formula	space group	method	magnetic moment per atom [Bohr magnetons per atom]
MnNbTe$_2$	Cmce, #64	r²SCAN+rVV10	0.00